compound, space group, system, method, "near-Fermi-level density of states (DOS, window half-width ≈ 0.2 eV) [states/eV per atom]"
Au1 W5, Cmmm, on the lattice of Ta5Au, DFT-PBEsol, 0.608